MoSr2H2 (Fmmm)
functional: optB86b-vdW+SOC
computed band gap: 0.00 eV